{"compound": "SrYIr4", "space_group": "F-43m", "system": "on the lattice of CaYIr4", "method": "PBEsol", "remark": "doubtful", "λ": 1.528, "electronic mean free path at T = 300 K [nm]": 1.489}
{"compound": "PdRuAs", "space_group": "F-43m, #216", "method": "r2SCAN+rVV10", "mean atomic volume [Å³/atom]": 16}